Simulation summary

When a sheet of TaMoS₂Se₂ in No. 26 (1 monolayer) is calculated with SG4 (remark: doubtful: it includes the strain energy of another functional's geometry), the heat of formation is -0.88 eV atom⁻¹.
We ran r²SCAN+D3(BJ) on RbAg₂Cl₃ in No. 71 and found that its orientationally averaged effective hole mass (harmonic average) is 1.072 mₑ.
When a (112̄0)-oriented Ti₂InN surface in No. 160 (9.1 Å thin film) is calculated with r²SCAN+SOC, the density of states within about 0.2 eV of the Fermi energy is 0.573 states/eV per atom.
When Al₃Ga₃S₆TeSe₂ in No. 8 is calculated with HSE06, the heat of formation is -0.86 eV atom⁻¹.